Calculated properties

compound, space group, case, method, result, observed
LaCu₂Ga₂, "I4/mmm, tetragonal", -, PET-OMat-S (machine-learned potential), G_VRH 12.86 GPa; Hill-averaged Young's modulus 36.65 GPa; elastic stiffness coefficient c11 140.9 GPa; elastic stiffness coefficient c12 44.61 GPa; elastic stiffness coefficient c13 65.18 GPa; elastic stiffness coefficient c33 101.5 GPa, -
TaPd2P2, P-3m1, -, SevenNet-0 (machine-learned potential), G_VRH 18.01 GPa; Hill-averaged Young's modulus 52.37 GPa; elastic stiffness coefficient c11 222.2 GPa; elastic stiffness coefficient c12 193.3 GPa; elastic stiffness coefficient c13 170.9 GPa; elastic stiffness coefficient c33 199.5 GPa, -
P₂Se₃, "P3̄m1, trigonal", -, MACE-MPA-0+D3(BJ) (machine-learned potential), G_VRH 19.17 GPa; Hill-averaged Young's modulus 50.46 GPa; elastic stiffness coefficient c11 77.16 GPa; elastic stiffness coefficient c12 33.98 GPa; elastic stiffness coefficient c13 30.51 GPa; elastic stiffness coefficient c33 68.65 GPa, -
HfZr₂Ti₃Al₆, "C2/m, monoclinic", -, PET-OMat-S (machine-learned potential), G_VRH 58.43 GPa; Hill-averaged Young's modulus 147.7 GPa; maximum zone-centre phonon frequency ω_max of the modelled cell 304.6 cm⁻¹; mixing energy relative to HfTiAl₂ and ZrTiAl₂ in the P4/mmm structure 0.766 meV atom⁻¹; ν_VRH 0.264; polycrystalline longitudinal elastic wave velocity v_l 5.916 km/s, -
Ni₂Pd₇, "Fmmm, orthorhombic", -, MACE-MPA-0 (machine-learned potential), G_VRH 57.98 GPa; Hill-averaged Young's modulus 155.1 GPa; maximum zone-centre phonon frequency ω_max of the modelled cell 202.7 cm⁻¹; ν_VRH 0.337; polycrystalline longitudinal elastic wave velocity v_l 4.642 km/s; polycrystalline shear wave velocity 2.300 km/s, -
La₂Fe₂Al₂C, "C2/m, monoclinic", -, SevenNet-l3i5 (machine-learned potential), G_VRH 30.96 GPa; Hill-averaged Young's modulus 83.42 GPa; ν_VRH 0.347; polycrystalline longitudinal elastic wave velocity v_l 4.764 km/s; polycrystalline shear wave velocity 2.306 km/s; Θ_D (elastic) 291.4 K, -
Li₂YScSe₄, "P2/m, monoclinic", -, PET-OMat-S (machine-learned potential), G_VRH 26.02 GPa; Hill-averaged Young's modulus 64.93 GPa; ν_VRH 0.247; polycrystalline longitudinal elastic wave velocity v_l 4.216 km/s; polycrystalline shear wave velocity 2.442 km/s; Θ_D (elastic) 287.8 K, -
KBaBO3, C2/m, -, PBEsol, G_VRH 22.49 GPa; Hill-averaged Young's modulus 60.59 GPa; ν_VRH 0.347; polycrystalline longitudinal elastic wave velocity v_l 4.721 km/s; polycrystalline shear wave velocity 2.285 km/s, -
ordered ZnSe₀.₃₇₅Te₀.₆₂₅, "P3m1, trigonal", -, PET-OMAD-S (machine-learned potential), G_VRH 24.82 GPa; Hill-averaged Young's modulus 64.43 GPa; elastic stiffness coefficient c11 88.36 GPa; elastic stiffness coefficient c12 39.81 GPa; elastic stiffness coefficient c13 29.32 GPa; elastic stiffness coefficient c33 104.9 GPa, -
scheelite ZrGeO₄, -, at 15 GPa, PET-OMAD-S (machine-learned potential), G_VRH 98.43 GPa; Hill-averaged Young's modulus 264.6 GPa; elastic stiffness coefficient c11 475.1 GPa; elastic stiffness coefficient c12 225.7 GPa; elastic stiffness coefficient c13 184.4 GPa; elastic stiffness coefficient c33 419.5 GPa, -
B₂AsBi, "P4̄m2, tetragonal", -, PET-OMAD-S (machine-learned potential), G_VRH 67.23 GPa; Hill-averaged Young's modulus 165.0 GPa; elastic stiffness coefficient c11 205.8 GPa; elastic stiffness coefficient c12 30.59 GPa; elastic stiffness coefficient c13 65.54 GPa; elastic stiffness coefficient c33 172.5 GPa, -
CuAlGaO₄, "Imma, orthorhombic", -, MACE-MPA-0 (machine-learned potential), G_VRH 59.98 GPa; Hill-averaged Young's modulus 160.1 GPa; maximum zone-centre phonon frequency ω_max of the modelled cell 631.4 cm⁻¹; ν_VRH 0.335; polycrystalline longitudinal elastic wave velocity v_l 6.806 km/s; polycrystalline shear wave velocity 3.393 km/s, -
TlSbF₆, "R3̄, rhombohedral", -, PET-MAD-S 1.6 (machine-learned potential), G_VRH 10.58 GPa; Hill-averaged Young's modulus 26.87 GPa; elastic stiffness coefficient c11 40.08 GPa; elastic stiffness coefficient c12 12.20 GPa; elastic stiffness coefficient c13 7.99 GPa; elastic stiffness coefficient c33 38.69 GPa, -
Na₂LiAg₃C₆, "R32, rhombohedral", -, PET-OMat-S+D3(BJ) (machine-learned potential), G_VRH 13.59 GPa; Hill-averaged Young's modulus 35.46 GPa; maximum zone-centre phonon frequency ω_max of the modelled cell 1976 cm⁻¹; mixing energy relative to LiAgC₂ and NaAgC₂ in the P6̄m2 structure 3.182 meV atom⁻¹; ν_VRH 0.305, -
LiNbOsSi, "F4̄3m, cubic", -, MACE-MPA-0+D3(BJ) (machine-learned potential), G_VRH 85.78 GPa; Hill-averaged Young's modulus 231.2 GPa; elastic stiffness coefficient c11 317.4 GPa; elastic stiffness coefficient c12 220.6 GPa; elastic stiffness coefficient c44 125.8 GPa; ν_VRH 0.348, -
TaRuRhCu, "Pmmm, orthorhombic", -, MACE-MPA-0 (machine-learned potential), G_VRH 95.94 GPa; Hill-averaged Young's modulus 257.0 GPa; ν_VRH 0.339; polycrystalline longitudinal elastic wave velocity v_l 5.495 km/s; polycrystalline shear wave velocity 2.711 km/s; Θ_D (elastic) 373.7 K, -
In₄Ga₂P₅As, "P3m1, trigonal", -, PBEsol, G_VRH 34.80 GPa; Hill-averaged Young's modulus 89.19 GPa; elastic stiffness coefficient c11 118.2 GPa; elastic stiffness coefficient c12 44.25 GPa; elastic stiffness coefficient c13 38.11 GPa; elastic stiffness coefficient c33 134.8 GPa, -
AsTeBr, "P6₃mc, hexagonal", -, PET-OMat-S+D3(BJ) (machine-learned potential), G_VRH 16.25 GPa; Hill-averaged Young's modulus 39.97 GPa; elastic stiffness coefficient c11 62.79 GPa; elastic stiffness coefficient c12 20.41 GPa; elastic stiffness coefficient c13 10.16 GPa; elastic stiffness coefficient c33 31.45 GPa, -
CdHg3Zn4S8, P3m1, -, Stillinger-Weber (force field), G_VRH 30.12 GPa; Hill-averaged Young's modulus 80.69 GPa; elastic stiffness coefficient c11 131.4 GPa; elastic stiffness coefficient c12 63.08 GPa; elastic stiffness coefficient c13 58.98 GPa; elastic stiffness coefficient c33 128.5 GPa, -
Pr₂Zr₂O₅S₂, "I4/mmm, tetragonal", -, MACE-MPA-0 (machine-learned potential), G_VRH 41.70 GPa; Hill-averaged Young's modulus 112.3 GPa; elastic stiffness coefficient c11 204.2 GPa; elastic stiffness coefficient c12 81.66 GPa; elastic stiffness coefficient c13 93.45 GPa; elastic stiffness coefficient c33 155.5 GPa, -
Ag3PS4, I-42m, -, PET-OMAD-S (machine-learned potential), G_VRH 15.08 GPa; Hill-averaged Young's modulus 41.96 GPa; elastic stiffness coefficient c11 79.26 GPa; elastic stiffness coefficient c12 58.26 GPa; elastic stiffness coefficient c13 56.44 GPa; elastic stiffness coefficient c33 77.26 GPa, -
Cd5S2Te3, I-4m2, -, Stillinger-Weber (force field), G_VRH 24.67 GPa; Hill-averaged Young's modulus 63.16 GPa; elastic stiffness coefficient c11 78.75 GPa; elastic stiffness coefficient c12 26.68 GPa; elastic stiffness coefficient c13 35.94 GPa; elastic stiffness coefficient c33 77.00 GPa, -
TiTa2Al2, P4/mbm, -, MACE-MPA-0 (machine-learned potential), G_VRH 89.26 GPa; Hill-averaged Young's modulus 231.7 GPa; elastic stiffness coefficient c11 294.5 GPa; elastic stiffness coefficient c12 106.4 GPa; elastic stiffness coefficient c13 169.4 GPa; elastic stiffness coefficient c33 239.6 GPa, -
Cd₆BeS₇, "R3m, rhombohedral", -, PET-MAD-S 1.6 (machine-learned potential), G_VRH 12.80 GPa; Hill-averaged Young's modulus 35.93 GPa; elastic stiffness coefficient c11 74.19 GPa; elastic stiffness coefficient c12 55.84 GPa; elastic stiffness coefficient c13 46.11 GPa; elastic stiffness coefficient c33 116.5 GPa, -
In₆P₃Sb₂As, "C2/m, monoclinic", -, PET-OMat-S (machine-learned potential), G_VRH 23.12 GPa; Hill-averaged Young's modulus 61.03 GPa; maximum zone-centre phonon frequency ω_max of the modelled cell 221.3 cm⁻¹; mixing energy relative to In₂PSb and In₂PAs in the C2/m structure 9.050 meV atom⁻¹; ν_VRH 0.320; polycrystalline longitudinal elastic wave velocity v_l 3.723 km/s, -
Ca₄MgSe₅, "R3̄m, rhombohedral", -, SevenNet-l3i5 (machine-learned potential), G_VRH 26.65 GPa; Hill-averaged Young's modulus 68.03 GPa; elastic stiffness coefficient c11 83.51 GPa; elastic stiffness coefficient c12 33.84 GPa; elastic stiffness coefficient c13 34.52 GPa; elastic stiffness coefficient c33 83.57 GPa, -
CoCuPd₈, "Cmmm, orthorhombic", -, PET-OMat-S (machine-learned potential), G_VRH 55.10 GPa; Hill-averaged Young's modulus 148.2 GPa; ν_VRH 0.344; polycrystalline longitudinal elastic wave velocity v_l 4.579 km/s; polycrystalline shear wave velocity 2.230 km/s; Θ_D (elastic) 305.2 K, -
Ti₂SiC, "P4/mmm, tetragonal", -, SevenNet-l3i5 (machine-learned potential), G_VRH 72.56 GPa; Hill-averaged Young's modulus 188.2 GPa; elastic stiffness coefficient c11 243.0 GPa; elastic stiffness coefficient c12 164.2 GPa; elastic stiffness coefficient c13 32.24 GPa; elastic stiffness coefficient c33 449.9 GPa, -
CaMgS2, P4/mmm, -, PET-OMAD-S (machine-learned potential), G_VRH 44.17 GPa; Hill-averaged Young's modulus 108.5 GPa; elastic stiffness coefficient c11 123.7 GPa; elastic stiffness coefficient c12 47.05 GPa; elastic stiffness coefficient c13 29.16 GPa; elastic stiffness coefficient c33 141.9 GPa, -
stishovite (SiO₂), "P4₂/mnm, tetragonal", -, PBEsol, G_VRH 211.5 GPa; Hill-averaged Young's modulus 511.8 GPa; elastic stiffness coefficient c11 424.6 GPa; elastic stiffness coefficient c12 200.5 GPa; elastic stiffness coefficient c13 184.8 GPa, "shear modulus = 217 GPa (stishovite), Young's modulus = 536.2 GPa (stishovite), C11 = 453 GPa (stishovite (rutile structure), 298 K), C12 = 211 GPa (stishovite (rutile structure), 298 K), C13 = 203 GPa (stishovite (rutile structure), 298 K)"
SrCa₃Pt₄Ga₂, "C2, monoclinic", -, MACE-MPA-0 (machine-learned potential), G_VRH 34.19 GPa; Hill-averaged Young's modulus 88.36 GPa; maximum zone-centre phonon frequency ω_max of the modelled cell 195.4 cm⁻¹; mixing energy relative to Ca₂Pt₂Ga and Sr₂Pt₂Ga in the Immm structure 7.574 meV atom⁻¹; ν_VRH 0.292; polycrystalline longitudinal elastic wave velocity v_l 3.720 km/s, -
HfSiC₂, "P6₃mc, hexagonal", -, PET-MAD-S 1.6 (machine-learned potential), G_VRH 76.79 GPa; Hill-averaged Young's modulus 198.8 GPa; elastic stiffness coefficient c11 280.1 GPa; elastic stiffness coefficient c12 93.45 GPa; elastic stiffness coefficient c13 103.9 GPa; elastic stiffness coefficient c33 285.5 GPa, -